Calculated properties

- hexagonal Ba1 Ce1 N2 [P6₃/mmc, hexagonal]: DFT (r2SCAN) density 6.88 g/cm³, energy above competing phases -102 meV/atom, cohesive energy 5.17 eV/atom